Crystal; Symmetry; System; measured; Functional; Result
ReMo5Al4N12; Amm2; -; -; GGA-PBEsol; "D_calc 7.42 g/cm^3; formation energy with respect to competing phases -8 meV/atom; Fermi-level density of states 0.18 per eV per atom"
Zr8B5AsN4; R-3m; -; -; r²SCAN; "D_calc 6.78 g/cm^3; formation energy with respect to competing phases 78 meV/atom; E_coh per atom 6.87 eV/atom; Fermi-level density of states 0.26 per eV per atom"
B6Sb; P-3m1; -; -; r²SCAN; "D_calc 3.49 g/cm^3; formation energy with respect to competing phases 131 meV/atom; E_coh per atom 5.54 eV/atom"
Ta5Si4; Pnma; spin polarization neglected; -; r²SCAN; "D_calc 12.08 g/cm^3; E_coh per atom 7.01 eV/atom; Fermi-level density of states 0.486 per eV per atom"
Ta; P2/m; -; Ta (Im-3m): density 16.6 g/cm³ (bulk), cohesive energy 8.089 eV per atom (0 K); r²SCAN; "D_calc 16.57 g/cm^3; formation energy with respect to competing phases 48 meV/atom; E_coh per atom 7.92 eV/atom; Fermi-level density of states 1.24 per eV per atom"
FeMn2NaO6; Pnma; -; -; r²SCAN+U; "D_calc 4.67 g/cm^3; formation energy with respect to competing phases 1 meV/atom"
Nb5Cr3Se20; Pm; -; -; r²SCAN+rVV10; "D_calc 5.93 g/cm^3; formation energy with respect to competing phases 11 meV/atom; E_coh per atom 4.33 eV/atom; Fermi-level density of states 0.20 per eV per atom"
molybdenum disilicide (MoSi2); Fddd; -; MoSi2 (C11b, I4/mmm): density 6260 kg/m³; r²SCAN; "D_calc 6.33 g/cm^3; E_coh per atom 5.37 eV/atom; Fermi-level density of states 0.105 per eV per atom"
calcium orthotellurate (Ca3TeO6); R3; -; -; r²SCAN; "D_calc 4.27 g/cm^3; formation energy with respect to competing phases 32 meV/atom; E_coh per atom 5.14 eV/atom"
Ni2TiY; Amm2; spin polarization neglected; -; r²SCAN; "D_calc 6.31 g/cm^3; E_coh per atom 4.77 eV/atom; Fermi-level density of states 1.021 per eV per atom"
CuRuScTe; F-43m; -; -; r²SCAN+rVV10; "D_calc 8.56 g/cm^3; formation energy with respect to competing phases 507 meV/atom; E_coh per atom 4.59 eV/atom; Fermi-level density of states 0.32 per eV per atom"
CdGe11Te12; P3m1; -; -; r²SCAN+D4; "D_calc 6.02 g/cm^3; formation energy with respect to competing phases 35 meV/atom"
Cs2BaIn4B4N4; P-6m2; -; -; r²SCAN+rVV10; "D_calc 4.42 g/cm^3; formation energy with respect to competing phases 54 meV/atom; E_coh per atom 4.82 eV/atom; Fermi-level density of states 0.38 per eV per atom"
actinium fluoride (AcF3); P63/mmc; -; AcF3 (LaF3 type, P-3c1): density 7.88 g/cm³ (X-ray diffraction); r²SCAN; "D_calc 7.79 g/cm^3; formation energy with respect to competing phases 12 meV/atom; E_coh per atom 6.09 eV/atom"
CuCo2O4H; Pmn21; -; -; r²SCAN+U; "D_calc 5.82 g/cm^3; formation energy with respect to competing phases 19 meV/atom"
SbTe5; C2221; -; -; r²SCAN+D4; "D_calc 5.88 g/cm^3; formation energy with respect to competing phases 38 meV/atom"
Pt5NbSi; P4/mmm; -; -; r²SCAN+rVV10; "D_calc 16.88 g/cm^3; E_coh per atom 6.74 eV/atom; Fermi-level density of states 0.678 per eV per atom"
Ga6Ag7Te13; C2; -; -; r²SCAN; "D_calc 5.89 g/cm^3; formation energy with respect to competing phases 12 meV/atom; E_coh per atom 2.87 eV/atom; Fermi-level density of states 0.23 per eV per atom"
Zr2ScKO2N2; R-3m; -; -; r²SCAN; "D_calc 5.24 g/cm^3; formation energy with respect to competing phases 98 meV/atom; E_coh per atom 6.33 eV/atom; Fermi-level density of states 0.28 per eV per atom"
GaO; Pbca; -; -; r²SCAN; "D_calc 4.94 g/cm^3; formation energy with respect to competing phases -31 meV/atom; E_coh per atom 4.57 eV/atom"
V3S; I-42m; -; -; r²SCAN; "D_calc 6.15 g/cm^3; formation energy with respect to competing phases 43 meV/atom; E_coh per atom 4.86 eV/atom; Fermi-level density of states 0.76 per eV per atom"
CoSr3N3; P63/m; -; -; r²SCAN; "D_calc 4.56 g/cm^3; formation energy with respect to competing phases -2 meV/atom; E_coh per atom 4.20 eV/atom"
Cu2Sb-type MnAlGe; P4/nmm; -; density 5.65 g/cm³ (tetragonal); revTPSS; "D_calc 5.93 g/cm^3; Fermi-level density of states 0.33 per eV per atom"
Nb4N5; Immm; -; -; r²SCAN; "D_calc 7.67 g/cm^3; E_coh per atom 6.67 eV/atom; Fermi-level density of states 0.247 per eV per atom"
ZnMgSe4; P21/c; -; -; r²SCAN; "D_calc 5.16 g/cm^3; formation energy with respect to competing phases 71 meV/atom; E_coh per atom 2.92 eV/atom"
Al6Be8Mg3GeSiN16; P3m1; -; -; r²SCAN; "D_calc 3.32 g/cm^3; formation energy with respect to competing phases 89 meV/atom; E_coh per atom 5.30 eV/atom"
Ta6RhGa; Pm-3; -; -; r²SCAN; "D_calc 15.31 g/cm^3; formation energy with respect to competing phases 48 meV/atom; E_coh per atom 7.25 eV/atom; Fermi-level density of states 0.86 per eV per atom"
Sc4O3N2; Cmcm; -; -; r²SCAN; "D_calc 4.19 g/cm^3; formation energy with respect to competing phases 97 meV/atom; E_coh per atom 6.81 eV/atom"
CuRu; P4/nmm; -; -; r²SCAN; "D_calc 10.77 g/cm^3; E_coh per atom 4.93 eV/atom; Fermi-level density of states 0.815 per eV per atom"
Ti2PbO6; C2/m; -; -; r²SCAN+rVV10; "D_calc 6.16 g/cm^3; formation energy with respect to competing phases 20 meV/atom; E_coh per atom 5.91 eV/atom"
VCs2Se3; C2/m; -; -; r²SCAN+rVV10; "D_calc 4.20 g/cm^3; formation energy with respect to competing phases 14 meV/atom; E_coh per atom 3.72 eV/atom"
beryllium tetraboride (BeB4); Pnma; -; BeB4 (tetragonal): density 2.57 g/cm³ (300 K, pycnometric); r²SCAN; "D_calc 2.10 g/cm^3; formation energy with respect to competing phases 192 meV/atom; E_coh per atom 5.62 eV/atom; Fermi-level density of states 0.03 per eV per atom"